Calculated properties

Formula  Space group  Case  Functional  Remark  Highest phonon wavenumber at q = 0 (without LO–TO splitting) [1/cm]  experiment
LiAlO$_{2}$  P6$_{3}$/mmc, no. 194  -  DFT-PBE  without LO-TO splitting  956  -
NaFeMnO4  Imma  -  PET-OMat-S (machine-learned potential)  not the ground state; without LO-TO splitting  625  -
CdS  F$\bar{4}$3m, no. 216  in the CdSe lattice  PET-OMat-S (machine-learned potential)  without LO-TO splitting  162  unstrained CdS (wurtzite, P63mc): zone-centre TO phonon = 228 cm⁻¹ (single crystal, A1)
Ge4SSe2Te  Pm  +1.5% biaxial strain in the (001) plane  rVV10  without LO-TO splitting  275  -